First-principles data

B1 CdSe
functional: DFT-PBEsol
mass density: 7.159 g/cc
mean nearest-neighbour distance: 2.810 Å
lattice parameter a: 5.621 Å
average Cd-site bond length (6 nearest neighbors): 2.810 Å
experimental value: CdSe (hexagonal, P63mc): density 5.67 g/cm³

BaCdF$_{4}$ (space group P4/mmm, no. 123)
functional: DFT-PBE
mass density: 5.354 g/cc
mean nearest-neighbour distance: 2.483 Å
lattice parameter a: 4.112 Å
unit-cell edge length c: 5.974 Å
average Cd-site bond length (8 nearest neighbors): 2.453 Å